Formula	Symmetry	Method	Remark	Result
cubic ordered Cs0.5Rb0.5VN2	F-43m	HLE16	doubtful	direction-averaged hole mass m_h (harmonic mean) 0.309 m0
orthorhombic Cd5MgS4Te2	Pmm2	r2SCAN meta-GGA	-	direction-averaged hole mass m_h (harmonic mean) 0.360 m0; highest Γ-point phonon frequency of the simulation cell 331.0 cm⁻¹
monoclinic Al2Ba2CdO6	C2/m	DFT (PBEsol)	doubtful	direction-averaged hole mass m_h (harmonic mean) 1.476 m0
rhombohedral Ca2LaO6Ta	R-3	GAM	-	direction-averaged hole mass m_h (harmonic mean) 3.182 m0